Computed values

| compound | space group | case | method | remark | formation enthalpy [eV] |
|---|---|---|---|---|---|
| SrRuCoO6 (strontium ruthenium cobalt oxide) | P312, #149 | neutral Sr interstitial, supercell size: 27 atoms, reference: pure elements | r²SCAN | - | -3.8 |
| La2Pd2In | P4/mbm | neutral La-on-Pd antisite, 30-atom cell, from the pure elements | HSE | doubtful: it includes the strain energy of another functional's geometry | 3.2 |
| ZrWN | P4/nmm | neutral Zr vacancy, 24-atom cell, from the pure elements | HSE | doubtful: it includes the strain energy of another functional's geometry | 2.3 |
| ordered Hf0.5Zr0.5Ga3 | P4/mmm, #123 | neutral missing Ga atom (next to 8 Ga, 2 Hf and 2 Zr), supercell size: 32 atoms, reference: pure elements | TM | doubtful: it includes the strain energy of another functional's geometry | 0.8 |
| Zr4AuGa | P4/mcc | neutral Ga vacancy, 24-atom cell, from the pure elements | GGA-PBEsol | - | 2.7 |
| Y-Hf-Ni-Al compound YHfNi2Al4 | Amm2, #38 | neutral missing Y atom, supercell size: 32 atoms, reference: pure elements | GGA-PBEsol | - | 3.4 |
| Ru-Ni-Cu-Al compound Ru2NiCuAl2 | P4mm, #99 | neutral missing Ru atom (next to 8 Al, 1 Ni and 5 Ru), supercell size: 24 atoms, reference: pure elements | GGA-PBEsol | - | 1.2 |
| Ba2CN2Br2 | C2/m, #12 | neutral Br interstitial, supercell size: 28 atoms, reference: pure elements | vdW-DF | doubtful: it includes the strain energy of another functional's geometry | 0.0 |